First-principles data

reduced-density amorphous InGaZnO₄ (ρ = 4.75 g cm⁻³), In atom (bonded to 6 O; to 5 O without the defect; 2.81 Å from the defect) at interstitial H (charge +1; as a hydroxyl; nearest metals Zn at 2.4 Å, Ga at 2.5 Å, Ga at 2.6 Å, In at 2.8 Å and In at 3.0 Å) / r²SCAN (remark: not checked against measurements; a learned potential made the glass; includes a lasting rearrangement of the glass; without the cell's charged background, about 0.2 eV higher per unit of positive charge; with the core hole its sign may differ) / In 1s binding energy shift in the initial-state approximation, relative to the In mean in the pristine film: 0.72 eV / initial-state In 1s core-level binding energy shift relative to the same atom in the defect-free structure: 0.46 eV